Computed values

HISS gives interstitial O near the Al₂O₃/GaN(0001) interface (2.2 Å into the GaN from interface 1, the Ga face, (0001), of GaN against Al2O3, bonded to 4 Ga at charge +2, bonded to 3 Ga at charge -2) (remark: one site in one model; a metastable level in HSE06; the same calculation in HSE06 missed its lab check) an ε(0/-1) − E_VBM, GaN of 3.88 eV.